First-principles data

| compound | symmetry | functional | electrons per atom (filled shells, Nb 4d) | band centre from the valence band top (filled shells, Nb 4d) [eV] | electrons per atom (filled shells, O 2p) | band centre from the valence band top (filled shells, O 2p) [eV] |
|---|---|---|---|---|---|---|
| Na2 Nb4 O11 | #167 | r²SCAN | 2.5 | -3.67 | 4.9 | -2.21 |